DFT results

Q: What does r2SCAN+D3(BJ)-ATM give for K₅NaO₂Po [P4/mmm, No. 123] (remark: doubtful)?
A: The harmonic average of the effective mass of holes over crystal directions is 2.695 m₀.